Calculated properties

Formula	Case	Theory	Remark	O 1s XPS binding energy referred to the vacuum level of the surface before adsorption and calibrated to a single measured peak [eV]	O 1s relative binding energy (substrate line set to zero) [eV]
amorphous HfO2 with 6.7 OH per nm²	surface O atom (bonded to H and 3 Hf; 2.5 Å below the adsorbate-free surface's top heavy atom) beside reacted MeSO3H (split into CH3O3S (on Hf) and H (on O)), coverage 0.84 per nm²	PBEsol ΔSCF on r²SCAN+rVV10 geometries	its lab check passed, but had no case like this; one small patch, and a learned potential made the glass; other products may be lower	536.84	2.33
OH-terminated α-cristobalite SiO2(101) bearing 4.9 single Si–OH groups per square nanometer	surface O atom (bonded to 2 Si, and to C of the adsorbate; 1.8 Å below the adsorbate-free surface's top heavy atom) beside intact adsorbed CH2, coverage 0.61 per nm²	HSE06 ΔSCF on r²SCAN+rVV10 geometries	its lab check passed, but had no case like this; at best metastable, as a reacted form is lower	539.95	2.00